Computed values

gas-phase reaction Ta(nPr)Cl4 → TaHCl4 + propene
functional: r2SCAN-D4//PBE0-D3(BJ)
remark: not checked against measurements
298 K reaction enthalpy: 115.4 kJ mol⁻¹

amorphous multicomponent oxide with In, Ga and Zn cations in a mole ratio of 2:1:1, Ga atom (neighbours O at 1.77, 1.86, 1.87 and 1.88 Å; nearest metal In at 2.76 Å; 2.41 Å from the defect) at an O vacancy (charge +2; the missing O was bonded to 2 In and 1 Ga; nearest metals In at 2.3 Å, Ga at 2.4 Å, In at 2.4 Å, In at 2.7 Å and Ga at 3.5 Å)
functional: HSE06 on r2SCAN geometries
remark: such values missed their lab check; a learned potential made the glass; includes a lasting rearrangement of the glass
⁷¹Ga NMR quadrupolar coupling parameter C_Q: -18.2 MHz
η (EFG): 0.35

wurtzite GaN (space group P63mc), B on Ga's site, charge 0, atom: N with 4 Ga at 1.93 to 1.94 Å, 3.3 Å from the defect
functional: HSE06 ΔSCF on r2SCAN geometries
remark: such values missed their lab check
N 1s core-level binding energy shift from the defect-free crystal: -0.11 eV

O on P's site in free-standing monolayer phosphorene
functional: dielectric-dependent range-separated hybrid r2SCAN
remark: such values missed their lab check
(+1/0) thermodynamic transition level above the valence band edge: 0.22 eV
(+1/0) thermodynamic transition level below the conduction band edge: 1.93 eV
position of the +1/0 defect transition level relative to E_vac: -5.54 eV
(0/−1) thermodynamic transition level above the valence band edge: 1.38 eV
(0/−1) thermodynamic transition level below the conduction band edge: 0.77 eV
position of the 0/-1 defect transition level relative to E_vac: -4.38 eV